Simulation summary

compound  space group  method  density [g cm⁻³]  formation energy ΔEcp relative to the most competing phases [meV atom⁻¹]  E_coh [eV/atom]  DOS at the Fermi level [per eV per atom]
orthorhombic Pt₂YSi  No. 62  r2SCAN  12.07  -3  6.28  0.37